DFT results

PBEsol gives Ir3 Nb1 [Pm-3m, cubic] (+2% uniaxial strain along [110]) a density of states within about 0.2 eV of the Fermi level of 0.405 states/eV per atom, a mean Fermi velocity of 6.012 10⁵ m/s, an energy relative to the unstrained cell of 9.787 meV/atom and a uniaxial stress, positive in tension of 10.45 GPa.
PET-OMat-S (machine-learned potential) predicts that Hg4 Pb1 S3 Se2 [C2/m, monoclinic] has an energy of formation of -0.10 eV/atom.
MACE-MPA-0 (machine-learned potential) predicts that Cd3 Se4 Zn1 [Cm, monoclinic] has a shear modulus (Hill average) of 15.47 GPa, a Young's modulus (Hill average) of 41.44 GPa, a Poisson's ratio (Hill average) of 0.340, a longitudinal speed of sound in a polycrystal of 3.490 km/s, a transverse speed of sound in a polycrystal of 1.720 km/s and an elastic Debye temperature of 188.2 K.
HSE06 gives K2 S1 Sb1 Sc1 Te3 [Pm, monoclinic] (+2.4% uniaxial strain along [001], other dimensions held) a calculated smallest direct gap of 1.996 eV.